Calculated properties

We ran r²SCAN+rVV10 on a shorted capacitor of tetragonal (P4mm) BaTiO3 (001) between RuO2-ended SrRuO3(001) electrodes (17 cation planes thick, ending in BaO, cubic perovskite SrRuO3 strained to fit the film, abrupt single-domain model, with Ca in place of all the outermost cations at its top interface, polarized away from the top interface, planes counted from the interface that the polarization points away from) (remark: not checked against measurements) and found that its average cation charge from Bader analysis in cation layer 7 is 1.56 e, its average cation charge from Bader analysis in cation layer 8 is 2.30 e, its average cation charge from Bader analysis in cation layer 9 is 1.56 e, its average cation charge from Bader analysis in cation layer 10 is 2.30 e, its average cation charge from Bader analysis in cation layer 11 is 1.56 e and its average cation charge from Bader analysis in cation layer 12 is 2.30 e.
We ran r²SCAN+rVV10 on a P4mm PbTiO₃(001) slab between two RuO₂-terminated SrRuO₃(001) electrodes held at the same potential (17 cation planes thick, ending in PbO, cubic perovskite SrRuO3 strained to fit the film, abrupt single-domain model, with Sr in place of all the outermost cations at its top interface, polarized toward the top interface, planes counted from the interface that the polarization points away from) (remark: not checked against measurements) and found that its average cation charge from Bader analysis in cation layer 7 is 1.44 e, its average cation charge from Bader analysis in cation layer 8 is 2.32 e, its average cation charge from Bader analysis in cation layer 9 is 1.44 e, its average cation charge from Bader analysis in cation layer 10 is 2.32 e, its average cation charge from Bader analysis in cation layer 11 is 1.44 e and its average cation charge from Bader analysis in cation layer 12 is 2.32 e.